Computed values

Compound	Space group	Case	Functional	Remark	Result
intermetallic Au₄InSn₂(010) surface	Pbam, #55	5.2 Å thick film	HSE06	doubtful	density of states within about 0.2 eV of the Fermi energy 0.325 states/eV per atom
intermetallic IrCoNi₂Al₄(100) surface	I4mm, #107	6.0 Å thick film	r2SCAN	-	vacuum work function 4.94 eV
intermetallic AuCu₈(100) surface	I4/mmm, #139	11.6 Å thick film	HSE06	-	vacuum work function 4.21 eV
Co₆HfZrTiSi₆	Fmm2, #42	-	HSE06	-	calculated VBM–CBM gap 0.00 eV
vanadium tungsten molybdenum telluride V₂WMoTe₈	Pmm2, #25	Se-for-Te substitution (Se_Te) (next to 2 Mo and 1 V), site fraction 1/16	HSEsol	doubtful: the k-mesh, or the interpolation on it, may be too coarse	total spin magnetic moment of the cell 3.744 Bohr magnetons; largest on-site spin moment 1.715 Bohr magnetons
CrRh8	-	(100) film, about 8 Å thick ({110} on the underlying cubic axes), with Au for the outermost Rh	r2SCAN	doubtful	calculated VBM–CBM gap 0.00 eV
intermetallic PtAu(101) surface	P4/nmm, #129	10.6 Å thick film	WC	-	vacuum work function 5.32 eV
MnNi2Cu	I4/mmm	(100) surface, 3.6 Å film	PBEsol+DMFT	-	largest paramagnetic-state d-shell local moment at long times 3.886 Bohr magnetons; maximum equal-time d-shell moment 3.968 Bohr magnetons
Ru8PtRh3	P-1	middle pair	r2SCAN	-	density of states within about 0.4 eV of the Fermi energy 0.981 states/eV per atom; pair association energy (negative favors association) -0.011 eV
platinum palladium antimonide Pt₉Pd₂Sb	P4/mmm, #123	Au-for-Pd substitution (Au_Pd), site fraction 1/8	r2SCAN	-	a 4.008 angstrom; lattice parameter c 11.70 angstrom; ⟨d⟩ from the doped site to its 12 NNs 2.821 angstrom; relative variation of the volume per atom 0.366 %
MgCd₇S₄Se₄	P1, #1	-	r2SCAN	-	a 4.238 angstrom; length of lattice vector b 8.087 angstrom; lattice parameter c 13.14 angstrom
corundum-type Ti2O3	R-3c	-	AM05	-	density of states within about 0.4 eV of the Fermi energy 0.589 states/eV per atom